[r2SCAN+U] Li2FeSiO4 in Pmn21: shear modulus = 48 GPa, E = 124 GPa
[r2SCAN] InRh2Sc in Fm-3m: shear modulus = 82 GPa, E = 211 GPa
[r2SCAN] Mo6La2S9 in P-1: shear modulus = 31 GPa, E = 82 GPa
[r2SCAN] NiSc in Pnma: shear modulus = 29 GPa, E = 80 GPa